{"compound": "LaSc3S6", "space_group": "P21/m", "system": "holes", "method": "HSE06 with spin–orbit coupling", "thermoelectric power at 900 K and a carrier density of 1e+18 cm⁻³ [uV/K]": 583, "thermoelectric power at 900 K and a carrier density of 1e+19 cm⁻³ [uV/K]": 385, "thermoelectric power at 900 K and a carrier density of 1e+20 cm⁻³ [uV/K]": 194, "thermoelectric power at 900 K and a carrier density of 1e+21 cm⁻³ [uV/K]": 52}
{"compound": "monoclinic NdNbO4", "system": "holes", "method": "HSE", "(S²σ/τ)_max at T = 300 K [×10¹⁰ W/(m K² s)]": 13, "(S²σ/τ)_max at T = 600 K [×10¹⁰ W/(m K² s)]": 27, "(S²σ/τ)_max at T = 900 K [×10¹⁰ W/(m K² s)]": 33}